Computed values

1. beta-zinc orthoarsenite: DFT-HSE06 (remark: doubtful) hole mass (harmonic mean over directions) 3.191 m_e